ScMoCr4 (F-43m) by OFR2 -> density of states within about 0.2 eV of the Fermi energy 0.632 states/eV per atom
Co2CuAl (Fm-3m, cubic) by HSEsol -> density of states within about 0.2 eV of the Fermi energy 0.334 states/eV per atom, spin polarization near the Fermi level -29.52 %, maximum local spin moment 1.830 μ_B
MoRh2Zn (I4/mmm, tetragonal) by WC -> density of states within about 0.2 eV of the Fermi energy 0.709 states/eV per atom, ⟨v_F⟩ 3.164 10⁵ m/s
half-Heusler DyPdBi by optB86b-vdW+U (remark: not the ground state) -> density of states within about 0.2 eV of the Fermi energy 2.635 states/eV per atom, ⟨v_F⟩ 0.492 10⁵ m/s, spin polarization near the Fermi level -94.68 %, maximum local spin moment 4.783 μ_B
CoNi8 (I4/mmm, tetragonal) by GGA-PBEsol -> density of states within about 0.2 eV of the Fermi energy 1.360 states/eV per atom, spin polarization near the Fermi level -75.64 %, maximum local spin moment 1.808 μ_B
Sn2MoSiO6 (R3, rhombohedral) by vdW-DF-cx -> density of states within about 0.2 eV of the Fermi energy 0.460 states/eV per atom, spin polarization near the Fermi level 100 %, maximum local spin moment 1.499 μ_B
TiMo2 (Cmcm, orthorhombic) by HSE -> density of states within about 0.2 eV of the Fermi energy 0.654 states/eV per atom
Y3Au2Ga (P4/mmm, tetragonal), uniaxial strain ∥ [100]: -0.75% by rMS-RPBEl -> density of states within about 0.2 eV of the Fermi energy 0.551 states/eV per atom, strain energy 0.187 meV atom⁻¹, uniaxial stress (tension positive) -0.548 GPa
Ti5Ge (Cmmm, orthorhombic) by HSE -> density of states within about 0.2 eV of the Fermi energy 0.542 states/eV per atom
MgTaNi2 (P4/mmm, tetragonal) by TPSS -> density of states within about 0.2 eV of the Fermi energy 0.591 states/eV per atom, ⟨v_F⟩ 3.776 10⁵ m/s
YScAg4 (C2/m, monoclinic) by WC -> density of states within about 0.2 eV of the Fermi energy 0.406 states/eV per atom
BaAlAgGe2 (I-4m2) by BEEF-vdW -> density of states within about 0.2 eV of the Fermi energy 0.422 states/eV per atom
ordered SnHgSe0.5Te1.5 (R3m, rhombohedral) by rVV10 -> density of states within about 0.2 eV of the Fermi energy 0.416 states/eV per atom
Co2AgAl (P3m1), +2% uniaxial strain along [1-100], other dimensions held by r2SCAN+rVV10 -> density of states within about 0.2 eV of the Fermi energy 0.444 states/eV per atom, ⟨v_F⟩ 4.199 10⁵ m/s, spin polarization near the Fermi level -37.66 %, maximum local spin moment 2.100 μ_B
TaAuZn2 (Fm-3m, cubic) by GGA-PBEsol -> density of states within about 0.2 eV of the Fermi energy 0.662 states/eV per atom, ⟨v_F⟩ 3.192 10⁵ m/s, Hill-averaged shear modulus G_H 30.64 GPa, Young's modulus (Voigt–Reuss–Hill average) 86.44 GPa, stiffness matrix element C11 189.4 GPa, stiffness matrix element C12 147.3 GPa
BaSrTiNbO6 (F-43m, cubic), in the BaSrZrNbO6 lattice by LDA -> density of states within about 0.2 eV of the Fermi energy 0.240 states/eV per atom
LaYRu4 (F-43m, cubic) by HSE -> density of states within about 0.2 eV of the Fermi energy 0.615 states/eV per atom
SrCd3O4 (Pm-3m, cubic), in the SrCa3O4 lattice by GGA-PBEsol -> density of states within about 0.2 eV of the Fermi energy 0.177 states/eV per atom
Al5N3As2 (R3m, rhombohedral) by GGA-PBEsol -> density of states within about 0.2 eV of the Fermi energy 0.267 states/eV per atom
Pd2InAl (P4/mmm) by vdW-DF-cx -> density of states within about 0.2 eV of the Fermi energy 0.334 states/eV per atom
MoP (P-6m2, hexagonal), [1-100] axis strained by +2.4%, remaining dimensions unchanged by r²SCAN -> density of states within about 0.2 eV of the Fermi energy 0.406 states/eV per atom, ⟨v_F⟩ 5.978 10⁵ m/s, strain energy 9.027 meV atom⁻¹, uniaxial stress (tension positive) 8.170 GPa
Ti3NbGa2N2 (P3m1, trigonal) by SG4 -> density of states within about 0.2 eV of the Fermi energy 0.481 states/eV per atom
V4Pd (I4/mmm, tetragonal) by optB86b-vdW -> density of states within about 0.2 eV of the Fermi energy 1.298 states/eV per atom
Hf3ZrCN3 (Pm-3m, cubic) by PBEsol+SOC -> density of states within about 0.2 eV of the Fermi energy 0.281 states/eV per atom
ordered YHf0.5Ti1.5Ir2 (C222, orthorhombic), uniaxial strain ∥ [100]: +0.8% by HSE -> density of states within about 0.2 eV of the Fermi energy 0.731 states/eV per atom, strain energy 0.604 meV atom⁻¹, uniaxial stress (tension positive) 1.201 GPa
TaNbCu3Al3 (P4mm, tetragonal) by WC -> density of states within about 0.2 eV of the Fermi energy 0.524 states/eV per atom
ordered Sn0.5Ge0.4Si0.1 (Imm2, orthorhombic) by SG4 -> density of states within about 0.2 eV of the Fermi energy 0.097 states/eV per atom
MoV (Pm-3m, cubic) by r2SCAN+rVV10 -> density of states within about 0.2 eV of the Fermi energy 0.669 states/eV per atom, ⟨v_F⟩ 6.758 10⁵ m/s
SnGe2C (R3m, rhombohedral), -1% (0001) biaxial strain by r²SCAN -> density of states within about 0.2 eV of the Fermi energy 0.044 states/eV per atom, strain energy 2.785 meV atom⁻¹, mean biaxial stress (tension positive) -2.361 GPa
Cu2ZrP2 (P-3m1), on the lattice of Cu2ZrAs2 by LAK -> density of states within about 0.2 eV of the Fermi energy 0.117 states/eV per atom
Y3NiZn2Al3 (P-62m, hexagonal) by r2SCAN+rVV10 -> density of states within about 0.2 eV of the Fermi energy 0.601 states/eV per atom
YHfRuAg (P4mm, tetragonal) by LDA -> density of states within about 0.2 eV of the Fermi energy 0.695 states/eV per atom, ⟨v_F⟩ 4.181 10⁵ m/s